Crystal & Case & Theory & Remark & Energy barrier measured from an intermediate state [eV] & E$_{TS}$ (relative to separated reactants) [eV] & E$_a$,rev (from an intermediate) [eV] & Overall E$_a$ (max. rise from any state to a later one, incl. desorption) [eV] \\
\hline
SiO$_2$ (amorphous) with 2.1 × 10¹⁴ OSiMe3/cm² and 2.1 × 10¹⁴ OH/cm² & etch step (*O)3Si(OSi(CH3)3) + HF(g) + NH3(g) → (*O)3SiF + NH3(g) + Si(CH3)3(OH)(g) (HF replacing OSi(CH3)3, with NH3 as the proton's relay), at the silicon atom originally bound to oxygen at 1.59, 1.61, 1.65 and 1.65 Å, with the 1.59 Å bond being cleaved, 1.45 nm² slab model & r2SCAN+rVV10 & this method missed its lab check on barriers; one patch of a glass that a learned potential made; one site of one small amorphous model; the saddle covers only part of the step & 1.23 & -0.73 & 0.84 & 1.98 \\